Computed values

[hybrid DFT (HSE06)] BaSrZnAsSb (space group Pm): computed band-gap energy = 1.0 eV
[SG4] Al2Ni2Co4Nb3Ti (space group Cm): atomic volume = 13 Å³/atom